formula & symmetry & method & c$_{44}$ [GPa] & Poisson's ratio (Voigt–Reuss–Hill average) & longitudinal sound velocity v$_{l}$ (polycrystalline) [km/s] & transverse sound velocity v$_{t}$ of the polycrystalline aggregate [km/s] & θ$_{D}$ from elastic constants [K] \\
\hline
Ga$_{2}$S$_{3}$ & No. 109 & r2SCAN meta-GGA & 24.17 & 0.235 & 4.434 & 2.609 & 296.9 \\